formula  case  theory  remark  D_0 [eV]
the gas-phase dissociation NbF4Cl → NbF4 + Cl  -  PBE0-D3(BJ)//ωB97X-D3(BJ)  not checked against measurements  3.59
gas-phase bond fission of TeHBr yielding TeBr + H  -  ωB97M-V//ωB97X-D3(BJ)  not checked against measurements  2.52
gas-phase bond fission of VOBr2 yielding VOBr + Br  -  CCSD(T)//ωB97X-D3(BJ)  not checked against measurements; some of this molecule's thresholds have a large triples correction  3.57
gas-phase dissociation RuMeF2 → RuF2 + CH3  -  CCSD(T)//ωB97X-D3(BJ)  not checked against measurements  1.99
gas-phase dissociation GeCl2(thf) → GeCl(thf) + Cl  thf: tetrahydrofuran  PBE0-D3(BJ)//ωB97X-D3(BJ)  not checked against measurements  4.12
the gas-phase dissociation EtSH → CH2CH2SH + H  parent molecule: ethanethiol  B2GP-PLYP-D3(BJ)//ωB97X-D3(BJ)  not checked against measurements  4.18
gas-phase bond fission of GeBr2I2 yielding GeBrI2 + Br  -  ωB97M-V//ωB97X-D3(BJ)  not checked against measurements  2.88
gas-phase dissociation MoCl2(PMe3) → MoCl(PMe3) + Cl  -  PBE0-D3(BJ)//ωB97X-D3(BJ)  not checked against measurements  4.05